With HSE06 hybrid DFT, we obtain for Mg3V2O8 (P4_332, no. 212) a net magnetic moment of 0.00 μB per atom.
Calculations on Li2ScO2F (Pmmn, no. 59) with r2SCAN meta-GGA yield a volume of 9.6 Å³ per atom.
With r2SCAN meta-GGA, we obtain for NaSr5Zn6O12 (Pmn21) a formation energy of -2.15 eV per atom.
Calculations on Mn3In2Cl8 (R-3m, no. 166) with r²SCAN+rVV10 yield a bulk modulus of 19 GPa.
With r2SCAN meta-GGA, we obtain for the FePd13 (111) surface (C2/m, no. 12) a surface energy of 1.63 J/m².
With r2SCAN meta-GGA, we obtain for Nb4CoAl7 (P-3m1) a shear modulus of 118 GPa and a Young's modulus of 283 GPa.
With r²SCAN+rVV10, we obtain for AlCrS3 (Cmc21) a largest atomic moment of 2.76 μB, a magnetisation of 0.36 T and a lead of parallel spins over the best other order of 1 meV per magnetic atom.
With r²SCAN+D4, we obtain for TaMoTe4 (Pmma, no. 51) a net magnetic moment of 0.00 μB per atom.
Calculations on zinc-blende Ge0.5Si0.5 (F-43m, no. 216) (start: r²SCAN) with GW (G0W0@r²SCAN) yield a calculated band gap of 1.25 eV. As measured, Ge0.5Si0.5 (alloy, amorphous) has an optical gap of 1.45 eV (film, hydrogenated a-Si,Ge:H, about 50 at.% Ge, glow discharge, Tauc plot).
Calculations on Na2Pb(OH)6 (R-3, no. 148) with r²SCAN+rVV10 yield a density of 4.11 g/cm³, an energy above competing phases of -10 meV/atom and a cohesive energy of 3.70 eV/atom. In the lab, Na2Pb(OH)6 (phase not stated) shows a density of 3.943 g/cm³.
With r²SCAN+rVV10, we obtain for TlLuO2 (R-3m, no. 166) a formation energy of -2.61 eV per atom.
Calculations on LaLu2O3N (Pnma, no. 62) with r2SCAN meta-GGA yield a volume of 13.7 Å³ per atom.